Calculated properties

Q: What does transition-state theory on rev-vdW-DF2//r2SCAN+rVV10 give for (cyclopentadienyl)tris(dimethylamido)hafnium adsorbed on a full inhibitor layer of trimethoxy(phenyl)silane (bound by SiPh(OMe)3 + H* → SiC8H11O2* + CH4O; 2.1 per nm²) on amorphous SiO2 with 4.1 OH/nm² (1.45 nm² slab cell, gas phase at 10 Pa) (remark: not checked against measurements; one patch of a glass that a learned potential made; the slab has a lower form; with estimated vibrations)?
A: The log10 of the equilibrium fractional coverage by the intact molecule, ignoring reactions (250 °C) is -9.6.